DFT results

Crystal; System; Method; Remark; Result; lab value
cubic Laves phase YPt2(100) contact on tetragonal WO3(001); -; r2SCAN+rVV10 with HSE06 band edges; this method failed a lab check: a barrier's change between two metals on one substrate; "Ec − EF at the interface -0.72 eV; EF − Ev at the interface 2.38 eV"; -
Si(110) covered by Zr2Ag; -; r2SCAN with HSE06 band edges; this method failed its lab check; "Ec − EF at the interface 0.38 eV; EF − Ev at the interface 0.74 eV"; -
hexagonal LiPd(10-10) contact on B3 BeTe(110); -; r2SCAN+rVV10 with HSE06 band edges; this method failed a lab check: a barrier's change between two metals on one substrate; "Ec − EF at the interface 1.64 eV; EF − Ev at the interface 0.75 eV"; -
ScIn3 on AlAs(110); -; r2SCAN with HSE06 band edges; this method failed its lab check; "Ec − EF at the interface 0.77 eV; EF − Ev at the interface 1.22 eV"; -
As in place of Si at the interface of Pt2Si(001) on Si(001); 1.69×10¹⁴ per cm²; r2SCAN; "the Fermi level reaches a band edge; an idealized interface; this method failed its lab check"; "n-type SBH -0.01 eV; p-type Schottky barrier height 0.79 eV"; -
WNi4 on AlN(000-1); -; r2SCAN with HSE06 band edges; this method failed its lab check; "Ec − EF at the interface 2.92 eV; EF − Ev at the interface 2.69 eV"; -
cubic CoAl(110) contact on monoclinic AlGa3N4(010) [wurtzite (11-20)]; -; r2SCAN+rVV10 with HSE06 band edges; this method failed a lab check: a barrier's change between two metals on one substrate; "Ec − EF at the interface 1.43 eV; EF − Ev at the interface 2.31 eV"; -
face-centered cubic Pt(100) contact on tetragonal ZnP2(001); -; r2SCAN+rVV10 with HSE06 band edges; this method failed a lab check: a barrier's change between two metals on one substrate; "Ec − EF at the interface 0.96 eV; EF − Ev at the interface 1.17 eV"; -
cubic PdCu3(111) contact on trigonal CaCd2Sb2(0001); -; r2SCAN+rVV10 with HSE06 band edges; this method failed a lab check: a barrier's change between two metals on one substrate; "Ec − EF at the interface 0.44 eV; EF − Ev at the interface 0.14 eV"; -
O as an interstitial at the interface of PtSi(001) on Si(001); 0.84×10¹⁴ per cm²; HSE06; "another sort of site lies lower; an idealized interface; the same calculation in r2SCAN failed its lab check"; "n-type SBH 1.05 eV; p-type Schottky barrier height 0.10 eV"; -
D88 Ti5Si3(10-10) contact on cubic GeTe(110); -; r2SCAN+rVV10 with HSE06 band edges; this method failed a lab check: a barrier's change between two metals on one substrate; "Ec − EF at the interface 0.42 eV; EF − Ev at the interface -0.14 eV"; -
c-BN(110) covered by VGe2; -; r2SCAN with HSE06 band edges; this method failed its lab check; "Ec − EF at the interface 2.83 eV; EF − Ev at the interface 2.95 eV"; -
rhombohedral Sb(0001) contact on trigonal Ge2Sb2Te5(0001); -; r2SCAN+rVV10 with HSE06 band edges; this method failed a lab check: a barrier's change between two metals on one substrate; "Ec − EF at the interface -0.12 eV; EF − Ev at the interface 0.45 eV"; -
cubic RuAl(100) contact on tetragonal ZnSiAs2(100); -; r2SCAN+rVV10 with HSE06 band edges; this method failed a lab check: a barrier's change between two metals on one substrate; "Ec − EF at the interface 0.98 eV; EF − Ev at the interface 0.71 eV"; -
tetragonal Zr9S2(001) contact on rhombohedral Al2O3(01-12); -; r2SCAN+rVV10 with HSE06 band edges; this method failed a lab check: a barrier's change between two metals on one substrate; "Ec − EF at the interface 3.29 eV; EF − Ev at the interface 4.91 eV"; -
SiGe(110) covered by NbS; -; r2SCAN with HSE06 band edges; this method failed its lab check; "Ec − EF at the interface 0.50 eV; EF − Ev at the interface 0.53 eV"; -
YC2 on Si(001); -; r2SCAN with HSE06 band edges; this method failed its lab check; "Ec − EF at the interface 0.14 eV; EF − Ev at the interface 0.98 eV"; -
Si(111) covered by Y3Si5, with segregated Hf; -; r2SCAN with HSE06 band edges; this method failed its lab check; "Ec − EF at the interface 0.11 eV; EF − Ev at the interface 1.01 eV"; -
ζ-Fe2N-type W2C(010) contact on tetragonal TeO2(100); -; r2SCAN+rVV10 with HSE06 band edges; this method failed a lab check: a barrier's change between two metals on one substrate; "Ec − EF at the interface 1.97 eV; EF − Ev at the interface 2.16 eV"; -
InAlAs2(110) covered by Gd3Si5; -; r2SCAN with HSE06 band edges; "this method failed a lab check: a barrier's change between two contacts on one III–V crystal; this method failed a lab check: a barrier's change between two nitrides or other such compounds on Si or Ge; 4f levels left out"; "Ec − EF at the interface 0.50 eV; EF − Ev at the interface 0.86 eV"; -
Cu on CdS(0001); -; r2SCAN with HSE06 band edges; "this method failed a lab check: a barrier's change between two contacts on one III–V crystal; this method failed a lab check: a barrier's change between two nitrides or other such compounds on Si or Ge"; "Ec − EF at the interface 0.36 eV; EF − Ev at the interface 1.80 eV"; Cu on CdS: Schottky barrier for electrons = 0.5 eV (300 K, n-type)
Rh(111)/Ta2O5(100); -; r2SCAN+rVV10 with HSE06 band edges; -; Ec − EF at the interface 1.15 eV; -
6H-SiC(000-1) covered by Zr2Ni; -; r2SCAN with HSE06 band edges; this method failed its lab check; "Ec − EF at the interface 1.87 eV; EF − Ev at the interface 1.04 eV"; -
amorphous Ta0.9B0.1O2.4 on a Si substrate; -; r2SCAN with hybrid band edges; "a learned potential made the glass; this method failed its lab check"; "band offset CBM(Ta0.9B0.1O2.4) − CBM(Si) 0.536 eV; band offset VBM(Si) − VBM(Ta0.9B0.1O2.4) 3.937 eV"; -